Q: What does r2SCAN meta-GGA give for interstitial H in amorphous In-Zn oxide (In:Zn = 5:1) (remark: a learned potential made the glass; not checked against measurements; the RPA puts such levels lower in energy; some of its traps are shallow in r2SCAN, and may ionise in a larger cell)?
A: The standard deviation over samples of the transition level (+1/-1, between each charge's most stable site) is 0.23 eV.

Q: What does HISS give for V_O in amorphous In-Ga-O (In:Ga = 1:1 at. ratio) (remark: a learned potential made the glass; not checked against measurements)?
A: The standard deviation over samples of the transition level (+2/0, between each charge's most stable site) is 0.18 eV.

Task: estimate the HSE06 hybrid DFT result for H_i in a-In-Ga-Zn-O (In:Ga:Zn = 2:2:1) (remark: a learned potential made the glass; not checked against measurements; the RPA puts such levels lower in energy; some of its traps are shallow in r2SCAN, and may ionise in a larger cell).
Answer: standard deviation over samples of the transition level (+1/-1, between each charge's most stable site) 0.23 eV

Q: What does HISS give for interstitial H in amorphous In-Ga-Zn oxide (In:Ga:Zn = 3:1:1) (remark: a learned potential made the glass; not checked against measurements; some of its traps are shallow in r2SCAN, and may ionise in a larger cell)?
A: The standard deviation over samples of the transition level (+1/-1, between each charge's most stable site) is 0.17 eV.

Q: What does HSE06 (relaxed in HSE06) give for H_i in a-Ga-Zn-O (Ga:Zn = 1:5) (remark: a learned potential made the glass; not checked against measurements; the RPA puts such levels lower in energy; some of its traps are shallow in r2SCAN, and may ionise in a larger cell)?
A: The standard deviation over samples of the transition level (+1/-1, between each charge's most stable site) is 0.12 eV.

Task: estimate the HSE06 (relaxed in HSE06) result for H interstitial defect in amorphous InGaZnO$_{4}$, cooling rate = 3 K/ps (remark: a learned potential made the glass; not checked against measurements; the RPA puts such levels lower in energy).
Answer: standard deviation over samples of the transition level (+1/-1, between each charge's most stable site, counting only the hydride at -1) 0.11 eV

Q: What does r2SCAN meta-GGA give for H_i in a-In-Zn-O (In:Zn = 1:3) (remark: a learned potential made the glass; not checked against measurements; the RPA puts such levels lower in energy; some of its traps are shallow in r2SCAN, and may ionise in a larger cell)?
A: The standard deviation over samples of the transition level (+1/-1, between each charge's most stable site) is 0.22 eV.

Task: estimate the HSE06 hybrid DFT result for V_O in amorphous In-Zn-O (In:Zn = 1:1 at. ratio) (remark: a learned potential made the glass; not checked against measurements; the RPA puts such levels lower in energy; some of its traps are shallow in r2SCAN, and may ionise in a larger cell).
Answer: standard deviation over samples of the transition level (+2/0, between each charge's most stable site) 0.12 eV

Q: What does HSE06 hybrid DFT give for a-Ga$_{2}$O$_{3}$ containing one V_O (remark: a learned potential made the glass; not checked against measurements; the RPA puts such levels lower in energy)?
A: The standard deviation over samples of the transition level (+2/0, between each charge's most stable site) is 0.16 eV.

Q: What does HISS give for an O vacancy in amorphous Ga-Zn oxide (Ga:Zn = 2:1) (remark: a learned potential made the glass; not checked against measurements)?
A: The standard deviation over samples of the transition level (+2/0, between each charge's most stable site) is 0.25 eV.

Q: What does r2SCAN meta-GGA give for an O vacancy in amorphous In-Zn oxide (In:Zn = 1:5) (remark: a learned potential made the glass; not checked against measurements; the RPA puts such levels lower in energy; some of its traps are shallow in r2SCAN, and may ionise in a larger cell)?
A: The standard deviation over samples of the transition level (+2/0, between each charge's most stable site) is 0.19 eV.

Task: estimate the HSE06 hybrid DFT result for H_i in a-In-Ga-Zn-O (In:Ga:Zn = 2:1:3) (remark: a learned potential made the glass; not checked against measurements; the RPA puts such levels lower in energy; some of its traps are shallow in r2SCAN, and may ionise in a larger cell).
Answer: standard deviation over samples of the transition level (+1/-1, between each charge's most stable site) 0.27 eV